Computed values

* bixbyite Y2O3, Al_Y-Ge_Y pair, charge +1, on the Y site with 6 O at 2.28 Å and the Y site with 6 O at 2.25 to 2.33 Å, atom: Ge with 4 O at 1.78 to 1.83 Å, part of the defect: HSE06 ΔSCF on r2SCAN geometries (remark: such values missed their lab check) Ge 2p binding energy minus that of germanium substituting for yttrium in charge state +1 -0.19 eV
* sapphire (Al2O3), Cl_O-Ge_Al pair, charge -2, atom: Ge with 3 O at 2.05 to 2.11 Å, 1 Al at 2.46 Å and 1 Cl at 2.65 Å, part of the defect: r2SCAN ΔSCF (remark: such values missed their lab check) Ge 2p binding energy minus that of germanium substituting for aluminum in charge state +1 -5.93 eV, initial-state Ge 2p binding-energy shift with respect to the Ge_Al defect with charge +1 -5.28 eV, final-state contribution to the Ge 2p core-level shift relative to Ge on the Al site in charge state +1 -0.65 eV
* hexagonal La2O3 (P-3m1), F on O's site next to Ge on La's site, charge 0, on the O site with 4 La at 2.37 to 2.45 Å, atom: Ge with 3 O at 1.91 to 2.06 Å, part of the defect: PBEsol ΔSCF on r2SCAN geometries (remark: such values missed their lab check) Ge 2p binding energy minus that of germanium substituting for lanthanum in charge state +1 -1.13 eV
* GeO2 on Ge(001), Ge atom (bonded to 1 O at 1.80 Å and 3 Ge at 2.42 to 2.44 Å; 1.7 Å into the Ge from the interface) in a stack: PBEsol ΔSCF on HSE06 geometries (remark: atoms' shifts narrowly missed their lab check; one small model of the interface) E_B − ⟨E_B⟩ for Ge 2p (average taken inside the Ge layer) 0.41 eV, ΔE_B(Ge 2p, initial state) relative to the Ge interior mean 0.07 eV, Ge 2p binding-energy shift due to final-state effects (reference: average line inside the germanium) 0.34 eV
* SiO2-capped Si0.75Ge0.25(001) pseudomorphically strained to silicon, Ge atom (bonded to 3 Si at 2.40 to 2.55 Å; 2.0 Å from the defect's centre; 7.3 Å into the Si0.75Ge0.25 from the interface) at a Ge vacancy (charge 0; 6.3 Å into the Si0.75Ge0.25 from the interface) in a stack: r2SCAN ΔSCF on HSE06 geometries (remark: atoms' shifts narrowly missed their lab check; one small model of the interface; the alloy is an ordered stand-in; not converged with the cell's size) Ge 2p binding energy shift with respect to the same atom without the defect -0.31 eV